Computed values

* SbSCl (P21/m): r2SCAN+D4 mean atomic volume 28.4 Å^3/atom
* barium iodide (R3m, No. 160), gap: HSE06: the Bethe-Salpeter equation (on r2SCAN's bands) lowest singlet exciton binding energy from the Bethe–Salpeter equation 1.173 eV, E(first bright exciton) − E(S1) 496 meV, total oscillator strength per unit volume of the lowest-energy bright exciton 0.95 per nm³, oscillator strength of the first bright exciton along its strongest polarization direction 2.9 per nm³, energy of the lowest singlet exciton relative to the lowest triplet 107.1 meV